| formula | space group | system | functional | K_0 [GPa] |
|---|---|---|---|---|
| hexagonal Ti2V4Mo3C9 | P-6m2 | - | r2SCAN | 311 |
| rhombohedral LuScVFe3 | R3m | - | r2SCAN | 96 |
| monoclinic GeMoO4 | C2/m | - | r2SCAN | 257 |
| monoclinic Cu2CdSiTeSe3 | Cm | - | r2SCAN | 63 |
| cubic ZrIrBi | F-43m | - | r2SCAN | 146 |
| ScPtZn2 | Fm-3m | - | r2SCAN | 141 |
| hexagonal TiCrAs | P-62m | - | r2SCAN | 118 |
| monoclinic MnFe3B4 | Pm | - | r2SCAN | 215 |
| spinel MnCr2S4 | Fd-3m | - | r2SCAN | 88 |
| Li2Mn(CO3)2(O2) | P-1 | - | r2SCAN+U | 51 |
| monoclinic BaIrO4 | Pm | - | r2SCAN | 80 |
| tetragonal BaTiN2 | P4/nmm | - | r2SCAN | 111 |
| orthorhombic Mg3B6C8 | C2221 | - | r2SCAN | 154 |
| SrCoN | P42/mmc | - | r2SCAN | 99 |
| rhombohedral VRh3Bi12 | R-3 | - | r2SCAN+rVV10 | 74 |
| tetragonal MnGa3 | P42/mnm | - | r2SCAN | 81 |
| cubic YCoNi4 | F-43m | - | r2SCAN | 154 |
| monoclinic Ti2Si2O7 | P21/c | - | r2SCAN+U | 159 |
| orthorhombic FeAl2 | Fddd | no spin | r2SCAN | 162 |
| monoclinic CoMnO3(OH) | Pc | - | r2SCAN+rVV10 | 221 |
| Cu2O(SO4) | C2/c | - | r2SCAN+U | 118 |
| trigonal Al2Mo4O9 | P-3c1 | - | r2SCAN+U | 216 |
| monoclinic ScHfMn3Co | Cm | - | r2SCAN | 99 |
| tetragonal ZrTi2Co | P4/mmm | - | r2SCAN | 119 |